Calculated properties

We ran r²SCAN on HSE06 geometries on the Hᵢ-W_Hf complex in baddeleyite-type hafnium dioxide (charge -1, spin 1, about C1 symmetry, nucleus: O with 2 Hf at 2.04 to 2.06 Å and 1 W at 2.18 Å, 2.18 Å from the atom with the most spin) (remark: in a test radical the isotropic part was over 25% off the all-electron value) and found that its isotropic hyperfine parameter a for ¹⁷O is -5.12 MHz and its electron–nuclear dipolar coupling constant T for ¹⁷O (A∥ = A_iso + 2T) is -1.34 MHz.

When vacancy-assisted Mg migration in ScAl (Pm3̄m, No. 221) (replacing scandium, with a scandium-site vacancy as its partner) is calculated with PBEsol on r²SCAN geometries (remark: the same calculation in r2SCAN missed its lab check; the whole cell distorts, so it may depend on the cell's size; an upper bound), the Q at fixed vacancy concentration is 1.61 eV.

When the O_Se-Nb_W complex in 2H-tungsten(IV) selenide (2H polytype, at the measured lattice, charge -1, atom: Nb with 1 O at 2.11 Å and 5 Se at 2.56 to 2.58 Å, part of the defect) is calculated with PBEsol ΔSCF on r²SCAN geometries (remark: such values missed their lab check, which had only other elements), the Nb 3d core-level binding energy shift relative to substitutional Nb on the W site in charge state -1 is 0.25 eV.

We ran HSE06 on the Liᵢ-Be_Ga complex in cubic gallium(III) arsenide (most stable configuration of each charge state) and found that its algebraically smallest eigenvalue of Pij, the elastic dipole tensor, in the 0 charge state (positive if the crystal expands) is -3.5 eV, its middle principal value of the elastic dipole tensor Pij at q = 0 (positive = expands the crystal) is -2.6 eV and its highest principal component of the elastic dipole tensor, P_max (charge state 0, positive for expansion of the host) is -2.6 eV.

When Ba_In in bixbyite indium sesquioxide (Ia3̄, No. 206) (-1 charge state on the S₆ indium site, excluding phonon scattering by free carriers) is calculated with HSE06 (partly with r²SCAN force constants) + T-matrix and Boltzmann transport (remark: the same calculation in r2SCAN missed its lab check on dopants that give free carriers; the defect's scattering is probably a little low; rough, as an atom is too loosely held to be harmonic), the critical defect density nc for a 10% loss of lattice thermal conductivity (LTC) at 300 K is 3.9e+19 cm⁻³ and the critical defect density nc for a 50% loss of lattice thermal conductivity (LTC) at 300 K is 7.2e+20 cm⁻³.

We ran harmonic transition-state theory on RPBE//rev-vdW-DF2 on the reaction CO* → C* + O* on Si-terminated NbSi2(10-12) precovered with 11.7 O per nm² (1.53 nm² cell) (remark: the surface itself rearranges; the layer rearranges into a higher form than its reference, and a lower one may exist; the layer has a lower arrangement that the search missed; may include a further rebuilding of the surface) and found that its decadic logarithm of the forward rate coefficient in s⁻¹ at 200 °C is 4.3, its decadic logarithm of the forward rate coefficient in s⁻¹ at 300 °C is 5.6 and its decadic logarithm of the forward rate coefficient in s⁻¹ at 400 °C is 6.5.

When the reaction Zr(tfac)2* + Htfac(g) → Zr(tfac)3* + H* (on O) (tfac = trifluoroacetylacetonate) at a top Zr atom (originally bonded to 6 O) on adsorbate-free m-ZrO₂(1̄11) (periodic surface cell, 1.33 nm² in area) is calculated with r²SCAN+rVV10 (remark: not checked against measurements; a state may be metastable; crowded by its periodic images; the last uptake includes an O atom's return to its site), the reaction energy ΔE for taking up the ligand is -0.42 eV.

When Co_Si in zinc blende GeSi (F4̄3m, No. 216) (ordered structure, neutral charge state with 1 unpaired electron) is calculated with PBEsol (partly with r²SCAN force constants) + T-matrix and Boltzmann transport (remark: the same calculation in r2SCAN missed its lab check; leaves out scattering by the defect's spin or reorientation; rough, as it's largely extrapolated to long waves; rough, as its electronic state depends on the k-points; the real, disordered material conducts heat much less well), the phonon thermal conductivity at 300 K and a defect density of 1 × 10²¹ cm⁻³ is 10.4 W/m-K.

We ran CCSD(T)//ωB97X-D3(BJ) on the gas-phase dissociation SnCl3(OMe) → SnCl2(OMe) + Cl (remark: not checked against measurements) and found that its bond cleavage energy at 0 K is 3.64 eV.

When the etch step (*Si)SiCl3 + H2O(g) → *SiH + SiCl3(OH)(g) (H2O breaking the last Si-Si back bond; once the site has reacted with 2 Cl2) on Si(100)-(2×1), with one Cl on each dimer atom (1.18 nm² cell) is calculated with rev-vdW-DF2//r²SCAN+rVV10 (remark: r2SCAN+rVV10 missed its lab check on barriers; includes the strain of a crowded layer; the saddle covers only part of the step; the saddle may be that of another motion), the E_act (adsorbed reactants → TS) is 0.52 eV, the ΔETS vs. isolated reactants is 0.36 eV and the overall Ea (max. rise from any state to a later one, incl. desorption) is 0.52 eV.

When the Ta_Cu–S_Cu defect pair in copper (Cu) (Fm3̄m, No. 225) (supercell, N_sites = 108) is calculated with RPBE on rescaled r²SCAN geometries (remark: the same calculation in r2SCAN missed its lab check on indium's pairs in Cu and Ag; the interaction reaches far, so further shells and periodic images may matter), the binding energy (most stable structure identified, positive for attraction and negative for repulsion) is 0.289 eV.

We ran ωB97X-D3(BJ) on the pre-abstraction complex for Nb(CH₃O)₅ + CH₃ → Nb(CH₃O)₄(HCHO) + CH₄ (gas phase) (S = 1/2) and found that its S − ΣS(free reactants) at 298 K, 1 bar is -112.6 J/(mol K), its Hirshfeld charge of the first reactant fragment is -0.02 e and its summed atomic spin populations Σρ_spin of the reactant 1 fragment is 0.04.